We ran r2SCAN+rVV10 on the P4_2/mnm MgF2 (110)/P3_121 BaZnO2 (10-10) interface and found that its work of separation is 1.39 J/m², its shortest distance across is 2.03 Å and its interface dipole is 1.77 eV.
When Pnna GeAsSe(001) on P-31m Li2ZrF6(20-21) is calculated with r2SCAN+rVV10, the work of separation is 0.133 J/m², the shortest distance across is 2.86 Å and the interface dipole is 0.0941 eV.
When the P6_3/mmc Er (10-11)/Cmcm Ca3VN3 (001) interface is calculated with r2SCAN+rVV10 (remark: this method failed a lab check: work of separation), the work of separation is 1.92 J/m².
When Immm CsO(011) on Fddd InOF(100) is calculated with r2SCAN+rVV10, the work of separation is 0.659 J/m², the shortest distance across is 2.79 Å and the interface dipole is -3.69 eV.